First-principles data

HSE06+D3 predicts that AsCuS2 (space group Pnma) has a magnetic moment per atom of 0.00 μB/atom.
DFT-r2SCAN predicts that the (10-10) surface of LaRh6Ge4 (space group P-6m2) has an E_surf of 1.85 J/m².
r2SCAN+rVV10 gives Cu2Ga2SSe3 (space group C2) a density of 5.37 g/cm3, a ΔE vs. competing phases of 4 meV per atom and a cohesion energy of 3.78 eV per atom.
AMSET without the carriers' screening of phonons (r2SCAN's bands fitted to HSE06's, with spin-orbit coupling) gives Ba3CeS7 (space group Imm2) an AMSET electron drift mobility at T = 300 K of 1 cm²/(V s), a maximum n-type power factor at 300 K (AMSET) of 0.7 μW/(cm K²), a Seebeck coefficient calculated with AMSET at 300 K and an electron concentration of 10¹⁹ cm⁻³ of -487 μV/K, a peak n-type ZT at 300 K with an assumed lattice thermal conductivity of 0.02, a second-best-axis μ_n at 300 K computed with AMSET of 0.0 cm²/(V s) and an intrinsic electron–polar-phonon scattering rate at 300 K of 388.5 per ps.
DFT-r2SCAN gives the (001) surface of CsLa2Ti2NbO10 (space group P4mm) (remark: may be polar) an E_surf of 1.16 J/m².
r2SCAN+DMFT at 600 K with a fixed double counting, paramagnetic, with an assumed rate for phonons gives Co8TaZr3 (space group R3m) (remark: with mostly assumed scattering) an electrical resistivity at 600 K from dynamical mean-field theory of 56 micro-ohm cm and a Seebeck coefficient S at T = 600 K from dynamical mean-field theory of -6.9 μV/K.
r2SCAN+U predicts that Zn3Mo2O8(TeO3) (space group C2/m) has a shear modulus G of 38 GPa and a Young's modulus of 102 GPa.
In the lab, Ga2Te3 (F-43m) shows a cohesive energy of 3.04 eV per atom (heats of formation). In the lab, Ga2Te3 (sphalerite, F-43m) shows a density of 5.75 g/cm³. r2SCAN+rVV10 gives Ga2Te3 (space group Cc) a density of 5.52 g/cm3, a ΔE vs. competing phases of -3 meV per atom and a cohesion energy of 3.08 eV per atom.
r2SCAN+rVV10 gives the Al2Ca3P4(10-1) surface (space group C2/c) an ionization potential of 4.36 eV.
DFT-r2SCAN gives LaFeRhGe2 (space group I-4m2) a density of 7.91 g/cm3, a ΔE vs. competing phases of 60 meV per atom, a cohesion energy of 5.04 eV per atom and a density of states at the Fermi level of 0.44 per eV per atom.
r2SCAN+rVV10 predicts that In6MoO12 (space group R-3) has a calculated VBM–CBM gap of 2.73 eV.
HSE06, on the structure from r2SCAN+rVV10 gives ZnAlAsS (space group R3m) an optical dielectric constant ε_∞ calculated with HSE06 of 6.54.
r2SCAN+rVV10 gives the (10-12) surface of TmAgTe2 (space group P-3m1) an E_surf of 0.55 J/m².
DFT-r2SCAN gives the AsFNb2O6(013) surface (space group Imma) (remark: perhaps lowered by a distortion) an E_surf of 0.16 J/m².
DFT-r2SCAN predicts that hcp Li has an RMS Fermi velocity v_F,rms of 8.78 10⁵ m/s, an ω_p,a of 6.63 eV, a plasma frequency along the b axis of 6.63 eV and an unscreened plasma frequency along c of 6.68 eV.
DFT-r2SCAN predicts that Cu2ZnGeTe2S2 (space group C2) has a volume of 22.5 A^3/atom.